Compound & System & Theory & Remark & Rising-edge energy at 0.25 Mb in the O K-edge absorption spectrum [eV] & Centre of gravity of the oxygen K-edge X-ray absorption spectrum over 528–548 eV [eV] & Oxygen K-edge absorption peak energy (1st of 2 peaks) [eV] & E_peak (O K-edge XAS, 2nd of 2 peaks) [eV] \\
\hline
a-In-Ga-O (cation ratio In:Ga = 2:1) & O atom (neighbours Ga at 1.81 Å (which has 4 O), Ga at 2.00 Å (5 O), In at 2.19 Å (6 O)), quenched, defect-free, sample ID 1, 1 eV broadening applied, energy calibrant: measured ZnO peak & LAK with a full core hole on r2SCAN geometries & such values missed their lab check; a learned potential made the glass & 532.28 & 538.43 & 534.5 & 540.1 \\